Simulation summary

* (100)-oriented tetragonal Cs₂SnCl₂I₂ surface (I4/mmm, #139), 13.8 Å thick layer: HSE12s theoretical band gap 2.44 eV; vs experiment: bulk Cs2SnCl2I2 (I4/mmm): band gap 2.62 eV
* tetragonal Sc₂FeAl₄Ge₂ (I4/mmm, #139): PET-OMat-S (machine-learned potential) lowest optical phonon at the zone centre (negative if imaginary) 90.64 cm⁻¹
* orthorhombic Ca₂Pt₃PdSi₄ (C222, #21), neutral palladium antisite on the platinum site (4-fold site), simulation box of 30 atoms: optB88-vdW density of states within about 0.4 eV of the Fermi level 0.427 states/eV per atom
* tetragonal CaPt₂O₄ (P4₂/mmc, #131), neutral platinum antisite on the calcium site, 28-atom cell, μi = μi(pure element): r2SCAN+SOC (remark: doubtful: it includes the strain energy of another functional's geometry) defect formation energy 7.75 eV
* cubic VWCr₂ (Fm-3m, #225), neutral vanadium monovacancy, simulation box of 32 atoms: DFT-LDA density of states within about 0.4 eV of the Fermi level 0.850 states/eV per atom
* rhombohedral MgBi₂Te₄ (R-3m, #166), nanosheet, 1L nanosheet: r2SCAN+rVV10 electron affinity 3.95 eV
* WMoSeTe₃, neutral molybdenum antisite on the tungsten site in a sheet, 36-atom cell, μi = μi(pure element): DFT (PBEsol) defect formation energy -0.53 eV
* tetragonal SrCaNb₂O₆ (I-42m, #121): DFT (PBEsol) energy of formation -2.89 eV/atom
* hexagonal La₂Rh₃Ge (P6₃/mmc, #194): DFT (r2SCAN) lattice constant a 5.680 Å, lattice constant c 8.168 Å
* LiTaCoGa (F-43m): DFT (PBEsol) hole mass (harmonic mean over directions) 0.466 m_e, shear modulus (Hill average) 103.3 GPa, Young's modulus (Hill average) 257.8 GPa, elastic constant C11 268.3 GPa, elastic constant C12 121.6 GPa
* CaMg2Pt (Pnma), neutral Ca-on-Pt antisite, 32-atom cell: DFT (r2SCAN) density of states within about 0.4 eV of the Fermi level 0.483 states/eV per atom
* (110)-oriented monoclinic CuIrS₂ surface (P2₁/m, #11), 12.2 Å thick layer: hybrid DFT (HSE06) theoretical smallest direct gap 1.811 eV